Computed values

With r2SCAN on HSE06 geometries, we obtain for a pair made of a gallium substitutional on indium and an indium vacancy defect (GaIn–VIn) in bixbyite In2O3 (charge 0, spin 1/2, on the In site with 6 O at a mean 2.19 Å and the In site with 6 O at a mean 2.19 Å, about C1 symmetry, nucleus: In with 6 O at 2.09 to 2.49 Å, 2.49 Å from the atom with the most spin) (remark: the isotropic part lacks core polarization) a Fermi contact hyperfine parameter a of ¹¹⁵In of -33.5 MHz and a ¹¹⁵In anisotropic HF coupling A_aniso (A∥ = A_iso + 2A_aniso) of 0.40 MHz. Calculations on a pair made of a lithium substitutional on zinc and hydrogen at an interstitial site (Li_Zn–H_i) in InGaZnO4 (P2/m) (Ga and Zn ordered in rows, charge +1, spin 1/2, about C1 symmetry, nucleus: In with 6 O at 2.14 to 2.29 Å and 1 H at 2.41 Å, 4.75 Å from the atom with the most spin) with DD-PBE0 on HSE06 geometries (remark: the isotropic part lacks core polarization) yield a Fermi contact hyperfine parameter a of ¹¹⁵In of -22.4 MHz and a ¹¹⁵In anisotropic HF coupling A_aniso (A∥ = A_iso + 2A_aniso) of 0.56 MHz.